DFT results

## BaAgBiSe3 in No. 14, wavelength: 355, thickness: 2000, diameter: 50, bias: 3, gap: HSE06, bands: semilocal
AMSET (on r2SCAN's bands) results
photodiode electron mobility μn: 26.2 cm² V⁻¹ s⁻¹
hole drift mobility in the photodiode: 3.5 cm² V⁻¹ s⁻¹

## NaCl-type BaPo
AMSET (on r2SCAN's bands) results
photodiode electron mobility μn: 33.6 cm² V⁻¹ s⁻¹
hole drift mobility in the photodiode: 32.9 cm² V⁻¹ s⁻¹

## scheelite-type AgTcO4 in No. 88
AMSET (on r2SCAN's bands) results
photodiode electron mobility μn: 6.8 cm² V⁻¹ s⁻¹
hole drift mobility in the photodiode: 1.4 cm² V⁻¹ s⁻¹

## NaAg3O2 in No. 72
AMSET (on r2SCAN's bands) results
photodiode electron mobility μn: 21.7 cm² V⁻¹ s⁻¹
hole drift mobility in the photodiode: 24.5 cm² V⁻¹ s⁻¹

## CuMg2GaSe4 in I-42m
AMSET (on r2SCAN's bands) results
photodiode electron mobility μn: 388.4 cm² V⁻¹ s⁻¹
hole drift mobility in the photodiode: 13.0 cm² V⁻¹ s⁻¹

## ilmenite CdSnO3, wavelength: 405, thickness: 400, diameter: 20, bias: 0.8, gap: HSE06, bands: semilocal, shift: 0.08
AMSET (on r2SCAN's bands) results
remark: with an input set by hand
photodiode electron mobility μn: 244.8 cm² V⁻¹ s⁻¹
hole drift mobility in the photodiode: 4.8 cm² V⁻¹ s⁻¹

## Bi2S3 in No. 62
AMSET (on HSE06's bands) results
photodiode electron mobility μn: 33.2 cm² V⁻¹ s⁻¹
hole drift mobility in the photodiode: 7.4 cm² V⁻¹ s⁻¹

## ZrGeTe4 in No. 36, wavelength: 620, thickness: 100, diameter: 5, bias: 1.2, gap: HSE06, bands: hse06
AMSET (on HSE06's bands) results
photodiode electron mobility μn: 151.8 cm² V⁻¹ s⁻¹
hole drift mobility in the photodiode: 176.8 cm² V⁻¹ s⁻¹

## Ag2HgO2 in No. 96
AMSET (on r2SCAN's bands) results
photodiode electron mobility μn: 43.1 cm² V⁻¹ s⁻¹
hole drift mobility in the photodiode: 13.0 cm² V⁻¹ s⁻¹

## spinel CdIn2O4 in Fd-3m
AMSET (on r2SCAN's bands) results
photodiode electron mobility μn: 312.0 cm² V⁻¹ s⁻¹
hole drift mobility in the photodiode: 9.6 cm² V⁻¹ s⁻¹

## Ba4Hf3O10 in No. 139
AMSET (on r2SCAN's bands) results
photodiode electron mobility μn: 31.6 cm² V⁻¹ s⁻¹
hole drift mobility in the photodiode: 4.8 cm² V⁻¹ s⁻¹

## FePS in No. 14
AMSET (on HSE06's bands) results
photodiode electron mobility μn: 47.1 cm² V⁻¹ s⁻¹
hole drift mobility in the photodiode: 650.1 cm² V⁻¹ s⁻¹

## AgZn2AlTe4 in I-42m
AMSET (on r2SCAN's bands) results
photodiode electron mobility μn: 604.8 cm² V⁻¹ s⁻¹
hole drift mobility in the photodiode: 82.9 cm² V⁻¹ s⁻¹

## PbHfS3 in Pnma
AMSET (on r2SCAN's bands) results
photodiode electron mobility μn: 20.1 cm² V⁻¹ s⁻¹
hole drift mobility in the photodiode: 13.9 cm² V⁻¹ s⁻¹

## Ir2S3 in No. 60
AMSET (on HSE06's bands) results
photodiode electron mobility μn: 201.9 cm² V⁻¹ s⁻¹
hole drift mobility in the photodiode: 339.7 cm² V⁻¹ s⁻¹

## Na9ScMo6O24 in No. 148
AMSET (on r2SCAN's bands) results
photodiode electron mobility μn: 0.2 cm² V⁻¹ s⁻¹
hole drift mobility in the photodiode: 0.2 cm² V⁻¹ s⁻¹

## MgGaON in No. 29
AMSET (on r2SCAN's bands) results
photodiode electron mobility μn: 443.8 cm² V⁻¹ s⁻¹
hole drift mobility in the photodiode: 25.0 cm² V⁻¹ s⁻¹

## MgCdGe2P4 in I-4
AMSET (on r2SCAN's bands) results
photodiode electron mobility μn: 396.4 cm² V⁻¹ s⁻¹
hole drift mobility in the photodiode: 221.7 cm² V⁻¹ s⁻¹

## Zn2TeO5 in P21, wavelength: 193, thickness: 1200, diameter: 40, bias: 3, gap: HSE06, bands: semilocal
AMSET (on r2SCAN's bands) results
photodiode electron mobility μn: 74.2 cm² V⁻¹ s⁻¹
hole drift mobility in the photodiode: 3.3 cm² V⁻¹ s⁻¹

## Ba3Sb2S7 in No. 15
AMSET (on r2SCAN's bands) results
photodiode electron mobility μn: 4.7 cm² V⁻¹ s⁻¹
hole drift mobility in the photodiode: 1.6 cm² V⁻¹ s⁻¹

## Ca3AlN3 in No. 14
AMSET (on r2SCAN's bands) results
photodiode electron mobility μn: 88.1 cm² V⁻¹ s⁻¹
hole drift mobility in the photodiode: 2.4 cm² V⁻¹ s⁻¹

## AgCuTiTe3 in C2/m
AMSET (on r2SCAN's bands) results
photodiode electron mobility μn: 80.3 cm² V⁻¹ s⁻¹
hole drift mobility in the photodiode: 241.6 cm² V⁻¹ s⁻¹

## orthorhombic ZnGeN2 in No. 33, wavelength: 355, thickness: 2000, diameter: 50, bias: 3, gap: HSE06, bands: semilocal, electron mobility: 390
a device simulation on DFT inputs results
remark: with an input set by hand
photodiode electron mobility μn: 390.0 cm² V⁻¹ s⁻¹

## Mg2Si in Fm-3m
AMSET (on HSE06's bands) results
photodiode electron mobility μn: 420.5 cm² V⁻¹ s⁻¹
hole drift mobility in the photodiode: 200.5 cm² V⁻¹ s⁻¹